DFT results

LAK ΔSCF on r²SCAN geometries run on low-density non-crystalline InGaZnO₄ (mass density 4.75 g/cm³), Ga atom (with a share of the trapped electrons; neighbours O at 1.84, 1.93 and 1.95 Å; nearest metal Zn at 2.40 Å; 3.74 Å from the defect) at an O vacancy holding one H (charge -1; as H on metal; the missing O was bonded to 1 Ga and 3 Zn; nearest metals Ga at 1.7 Å, Zn at 1.8 Å, Zn at 2.1 Å, Ga at 3.7 Å and In at 3.7 Å) (remark: not checked against measurements; a learned potential made the glass; it may ionize in a larger cell; metals trap two of the electrons, and in HSE06 such forms are almost never as stable as charge +1; without the cell's charged background, about 0.2 eV higher per unit of positive charge) finished: gallium 2p core-level binding energy minus its mean value in the film without defects = -0.97 eV
r²SCAN ΔSCF run on amorphous Ga₂O₃, Ga atom (neighbours O at 1.81, 1.84, 1.85 and 1.91 Å; nearest metal Ga at 3.12 Å; 2.4 Å from the defect) at interstitial H (charge +1; as a hydroxyl; nearest metals Ga at 2.3 Å, Ga at 2.4 Å, Ga at 2.4 Å, Ga at 2.8 Å and Ga at 3.0 Å) (remark: not checked against measurements; a learned potential made the glass; without the cell's charged background, about 0.2 eV higher per unit of positive charge) finished: gallium 2p core-level binding energy minus its mean value in the film without defects = 0.55 eV